amorphous InGaZnO4 of low density (5.53 g/cm³), O atom (bonded to 1 In and 3 Zn at 1.88 to 2.12 Å), defect-free, quenched sample 2 / LAK on r²SCAN geometries (remark: such values missed their lab check; a learned potential made the glass) / oxygen-17 quadrupolar coupling C_Q -1.37 MHz
amorphous In-Ga-Zn-O (In:Ga:Zn = 2:1:2), O atom (bonded to 3 In and 1 Zn at 2.10 to 2.28 Å), melt-quench model no. 4, without defects / HSE06 on r²SCAN geometries (remark: such values missed their lab check; a learned potential made the glass) / oxygen-17 quadrupolar coupling C_Q 3.90 MHz
amorphous In-Ga-Zn-O (In:Ga:Zn = 1:1:4), O atom (bonded to 1 In, 1 Ga and 1 Zn at 1.88 to 2.06 Å), melt-quench model no. 1, without defects / r²SCAN with semicore states (remark: such values missed their lab check; a learned potential made the glass) / oxygen-17 quadrupolar coupling C_Q 4.99 MHz
amorphous In-Ga-Zn-O (In:Ga:Zn = 10:1:1), O atom (bonded to 4 In; 2.75 Å from the defect) at interstitial H (charge +1; as a hydroxyl; nearest metals Ga at 2.4 Å, In at 2.6 Å, In at 2.9 Å, In at 3.1 Å and In at 3.3 Å) / LAK on r²SCAN geometries (remark: such values missed their lab check; a learned potential made the glass; includes a lasting rearrangement of the glass) / oxygen-17 quadrupolar coupling C_Q 0.85 MHz